Compound	Space group	Theory	Average net Bader charge per Sr atom [e]	Average net Bader charge per Ge atom [e]	Average net Bader charge per S atom [e]
Sr2GeS4	Pnma	r²SCAN+rVV10	1.57	1.46	-1.15